C₂₄H₂₄CuN₆O₈S₂ (P-1); r²SCAN+rVV10; effective density of valence states at 300 K 3.3e+19 per cm³; distance to the next valence band of its spin 0.30 eV; distance to the valence top of the other spin 0.14 eV